formula	space group	theory	result
Rb₂NbF₆	No. 164	r²SCAN	average spin moment per Nb atom including induced moments 1 μ_B
La₂Mn₂C₃	No. 12	r²SCAN	average spin moment per Mn atom including induced moments 1.6 μ_B
RbKFe2I8	C2/m	r²SCAN+U+rVV10	average spin moment per Fe atom including induced moments 5 μ_B
V₂CoRh₃	No. 65	r²SCAN	average spin moment per V atom including induced moments 0.91 μ_B; average spin moment per Co atom including induced moments 1.6 μ_B